First-principles data

Crystal  System  Functional  Remark  ⁷¹Ga quadrupole coupling constant (C_Q) [MHz]
amorphous Ga-Zn-O with Ga:Zn = 5:1  Ga atom (bonded to 4 O; 3.89 Å from the defect) at an O vacancy holding one H (charge +1; as H on metal; the missing O was bonded to 3 Ga; nearest metals Ga at 1.7 Å, Ga at 2.7 Å, Ga at 2.8 Å, Ga at 3.1 Å and Ga at 3.4 Å)  LAK on r²SCAN geometries  such values missed their lab check; a learned potential made the glass  -17.6